Calculated properties

MACE-MPA-0 (machine-learned potential) run on TiNbW2S4Se4 in P-6m2 (remark: doubtful: it includes the strain energy of another functional's geometry) finished: formation energy = -0.78 eV/atom
SevenNet-l3i5 (machine-learned potential) run on Zr3HfSe8 in P-4m2 finished: formation energy = -1.09 eV/atom
SevenNet-0 (machine-learned potential) run on Li6Hf2O7 in C2/c finished: formation energy = -2.67 eV/atom
PBE+U run on YBiV2O8 in I-4m2 finished: formation energy = -2.68 eV/atom
PET-OMAD-S (machine-learned potential) run on In4AlAs5 in R3m finished: formation energy = -0.23 eV/atom
DFT-PBE run on Mg2ZrGeO6 in R3 finished: formation energy = -2.59 eV/atom
DFT-PBE run on NaLaS2 in R-3m finished: formation energy = -1.88 eV/atom
PET-MAD-S 1.6 (machine-learned potential) run on YAl3B2N6 in P3m1 (remark: doubtful: it relaxed to a cell whose proportions differ from the given one's by over 8%) finished: formation energy = -0.58 eV/atom
DFT (LDA) run on lutetium tantalate in Pmn21 (remark: doubtful: it includes the strain energy of another functional's geometry) finished: formation energy = -3.47 eV/atom
SevenNet-0 (machine-learned potential) run on MoSn3S7Te in R3m finished: formation energy = -0.42 eV/atom
optB86b-vdW run on Pb2CdSn3Te6 in P4/mmm finished: formation energy = -0.33 eV/atom
PET-OMat-S (machine-learned potential) run on SnGe2Sb2Te6 in R3m (remark: doubtful: it includes the strain energy of another functional's geometry) finished: formation energy = -0.12 eV/atom
rSCAN run on HfTaC2 in P4/mmm (remark: doubtful: it includes the strain energy of another functional's geometry) finished: formation energy = -0.97 eV/atom
DFT (LDA) run on Ga3Al2N2As3 in R3m finished: formation energy = -0.44 eV/atom
SevenNet-0 (machine-learned potential) run on ZrSiC2 in P3m1 finished: formation energy = -0.13 eV/atom
PET-OMat-S (machine-learned potential) run on Mg2Hg4S5Se in P3m1 finished: formation energy = -0.53 eV/atom